Q: What does r²SCAN+U give for EuMo(PO4)2 in P-1?
A: The saturation magnetization is 0.68 T and the spin polarization ratio at the Fermi level is 100 %.

Task: estimate the r²SCAN+U result for Rb2WClF6 in P1.
Answer: saturation magnetization 0.052 T